Calculated properties

At the r²SCAN level, Zr₄InC₂Sb (#187) shows an interband contribution to ε_2 at 3 eV of 11 and an interband contribution to ε_2 at 5 eV of 11.
According to r²SCAN, V₃InC (#63) has an average volume per atom of 14 Å³/atom.
At the r²SCAN level, VW₄Cr₃ (#123) shows a V-3d N(E_F) per eV per V atom of 0.97, a W-5d N(E_F) per eV per W atom of 0.27 and a Cr-3d N(E_F) per eV per Cr atom of 0.58.
At the r²SCAN+rVV10 level, K₃Pu₃SbS₈ (#166) shows an average volume per atom of 28 Å³/atom.
According to r²SCAN+rVV10, CuMn₂InSe₄ (#121) has a basal-plane hole effective mass of 2.5 m0 and a m_h* along c of 3.0 m0.
At the r²SCAN level, SrPb₃ (#221) shows an unscreened free-carrier plasma energy ħω_p of 4.36 eV, a lowest plasmon energy of 11.82 eV, a localized surface plasmon resonance quality factor −ε_1/ε_2 at 633 nm of 1.8, a solar absorptance of an opaque sample of 18 %, a fraction of daylight transmitted by a 10-nm-thick film of 23 % and a mean ε2 over 800–2500 nm (interband only, no Drude term) of 87.
According to r²SCAN, Gd₃Mg₃HgIn₂ (#189) has a minimum magnesium–mercury bond distance d_min of 2.94 Å, a minimum magnesium–indium bond distance d_min of 2.94 Å and a minimum gadolinium–mercury bond distance d_min of 3.16 Å.
According to r²SCAN, Ca2Ir3Si5 (C2/c) has a bulk modulus B_0 of 153 GPa.
At the r²SCAN level, Ba₂SrIn (#123) shows a principal EFG component V_zz at the Ba site of 2.10 ×10²¹ V/m², a (V_xx − V_yy)/V_zz at the Ba site of 0.00, a magnitude of the Ba quadrupole coupling constant of 12.0 MHz, a highest Ba NQR frequency of 6.00 MHz, a principal EFG component V_zz at the Sr site of 2.03 ×10²¹ V/m² and a (V_xx − V_yy)/V_zz at the Sr site of 0.00.
According to r²SCAN, Y₄PSe₃ (#65) has a formation energy per atom of -2.0 eV per atom.
At the r²SCAN level, CoPSe (Pca21) shows a hole effective mass along b of 0.51 m0, a m_h* along a of 0.51 m0 and a m_h* along c of 0.65 m0.
According to r²SCAN, CrNi₄ (#87) has a principal EFG component V_zz at the Cr site of -0.56 ×10²¹ V/m², a (V_xx − V_yy)/V_zz at the Cr site of 0.00, a magnitude of the Cr quadrupole coupling constant of 2.04 MHz, a highest Cr NQR frequency of 1.02 MHz, a principal EFG component V_zz at the Ni site of 1.82 ×10²¹ V/m² and a (V_xx − V_yy)/V_zz at the Ni site of 0.66.